Q: What does LDA give for a (001) superlattice of anatase TiO2 and GeO2 (2 and 2 cation planes in turn, stress-free, space group P21/m, the ideal anatase cell's axes a ≤ b) (remark: the same calculation in r2SCAN+rVV10 missed its lab check)?
A: The soft-mode frequency along a is 299 cm-1, the soft-mode frequency along b is 310 cm-1, the soft-mode frequency along c is 466 cm-1, the soft-mode share of the ionic permittivity along a is 0.24, the soft-mode share of the ionic permittivity along b is 0.48 and the soft-mode share of the ionic permittivity along c is 0.97.

Q: What does GGA-PBEsol give for rutile TiO2 ((101) film at -0.5% biaxial strain, space group P21/c, the ideal rutile cell's axes) (remark: the same calculation in r2SCAN+rVV10 missed its lab check; its symmetry isn't settled; r2SCAN+rVV10 missed a lab check of how strain shifts anatase's soft mode; undoped rutile TiO2 comes out much too soft)?
A: The soft-mode frequency along a is 70 cm-1, the soft-mode frequency along b is 100 cm-1, the soft-mode frequency along c is 70 cm-1, the soft-mode share of the ionic permittivity along a is 0.22, the soft-mode share of the ionic permittivity along b is 0.94 and the soft-mode share of the ionic permittivity along c is 0.94.